Simulation summary

Compound & System & Functional & Remark & Result \\
\hline
bare monoclinic ZrO2(-111) & surface Zr atom (bonded to 6 O, and to F of the adsorbate; 1.4 Å below the adsorbate-free surface's top heavy atom) beside intact adsorbed hexafluoroacetylacetone (enol), coverage 0.75 per nm² & r2SCAN on r2SCAN+rVV10 geometries & at best metastable, as a reacted form is lower & initial-state Bader charge of Zr (no core hole) 2.65 e; Q$_{Bader}$ of Zr (final state, incl. core-hole charge) 2.69 e \\
In$_2$O$_3$ (amorphous) & In atom (neighbours O at 2.06, 2.13, 2.13, 2.23 and 2.51 Å; H at 1.79 Å; nearest metal In at 3.16 Å; 1.79 Å from the defect) at interstitial H (charge -1; as H on metal; nearest metals In at 1.8 Å, In at 1.9 Å, In at 2.8 Å, In at 2.9 Å and In at 3.5 Å) & LAK ΔSCF on r2SCAN geometries & not checked against measurements; a learned potential made the glass; usually not the lowest form at this charge; without the cell's charged background, about 0.2 eV higher per unit of positive charge & In 3d core-level shift (CLS) from the mean In binding energy in the pristine film -0.28 eV \\
non-crystalline SiCN hydrogenated to 21 at.% H (cell formula Si$_{46}$N$_{32}$C$_{26}$H$_{28}$) & reaction Si-N + NH3 → Si-NH2 + H-N of one molecule with one Si-N bond, a single 1.86 Å bond taken as typical, Si under attack has 2 Si–N and 2 Si–C bonds, leaving N bridges 3 Si with angles of 117° and 128° to the attacked bond & r2SCAN+rVV10 & barely checked against measurements; the glass is a bond-switching model; other bonds change too; this glass's gap and easiest reactions may be those of defects; probably about 0.2 eV too low, to judge by coupled cluster on molecules; a higher saddle may lie on the way & transition-state energy above the molecule's lowest state beside the bond 3.14 eV \\
gas-phase reaction Cr(OAc)3 → Cr(OAc)2 + OAc & - & a collision-limit estimate on ωB97M-V//PBE0-D3(BJ) & not checked against measurements & log10 of an upper bound on the high-pressure rate constant in s⁻¹ at 200 °C -18.7; log10 of an upper bound on the high-pressure rate constant in s⁻¹ at 300 °C -12.0; log10 of an upper bound on the high-pressure rate constant in s⁻¹ at 400 °C -7.3 \\
amorphous In-Ga-Zn oxide (In:Ga:Zn = 2:2:1) & Zn atom (bonded to 6 O; to 5 O without the defect; 2.59 Å from the defect) at interstitial H (charge +1; as a hydroxyl; nearest metals Zn at 2.4 Å, Zn at 2.6 Å, In at 2.7 Å, In at 2.7 Å and In at 2.8 Å) & HSE06 on r2SCAN geometries & such values missed their lab check; a learned potential made the glass & ⁶⁷Zn NQCC (C_Q) -14.7 MHz \\
free-standing (100) nanosheet of β-Ga$_2$O$_3$ (C2/m) containing 6 layers of cations & hkl for a 12.2 × 3.0 × 5.8 Å cell, 2×1 in-plane cell, +2 HCl per face per 35 Å² & r2SCAN+rVV10 & not checked against measurements & cation layer 1 effective coordination number (layers numbered from the surface, mean of top and bottom) 4.7; cation layer 2 effective coordination number (layers numbered from the surface, mean of top and bottom) 4.9; cation layer 3 effective coordination number (layers numbered from the surface, mean of top and bottom) 4.9 \\
gas-phase bond fission of PbBr$_2$ yielding PbBr + Br & - & r2SCAN-D4//ωB97X-D3(BJ) & not checked against measurements & 0 K bond dissociation energy 2.99 eV \\
Ni(CH3CH(CH2)NCHCHNCH(CH3)CH3) adsorbed on Ni-terminated δ-Ni2Si(100) (axes b < a < c) & - & rev-vdW-DF2 & - & sum of net atomic Bader charges over the adsorbate -0.99 e; adsorption-induced work function change at a coverage of one adsorbate per 1.57 nm² -0.80 eV; harmonic ν$_{max}$ of the adsorbate 3051 cm-1 \\